Calculated properties

With HSE06 on r2SCAN geometries, we obtain for an In atom (bonded to 6 O; to 5 O without the defect; 3.88 Å from the defect) at an O vacancy holding two H (charge 0; as two H on metals; the missing O was bonded to 3 In and 1 Zn; nearest metals In at 2.0 Å, In at 2.1 Å, In at 2.4 Å, Zn at 2.7 Å and In at 3.3 Å) in a-InZnO (In:Zn = 2:1) (remark: such values missed their lab check, which had only other elements; a learned potential made the glass) a ¹¹⁵In NQCC (C_Q) of -169 MHz.
Calculations on an In atom (bonded to 6 O at 2.07 to 2.26 Å) in a-InGaO (In:Ga = 2:1) (defect-free, quenched sample 7) with HSE06 on r2SCAN geometries (remark: such values missed their lab check, which had only other elements; a learned potential made the glass; the sign means little, as η is near 1) yield a ¹¹⁵In NQCC (C_Q) of 151 MHz.